Simulation summary

- SnPdZr [F-43m, cubic]: r2SCAN with spin-orbit coupling overall weight of one spin axis in the CB-edge spin texture with the r2SCAN meta-GGA 33 %, valley splitting at the valence band maximum (r2SCAN) 0.000 meV